DFT results

Within r²SCAN, Zn5AuPd4 [P4/mmm, no. 123] is found to have a nearest neighbours (Pd–Zn) of 2.63 Å and a nearest neighbours (Au–Zn) of 2.76 Å.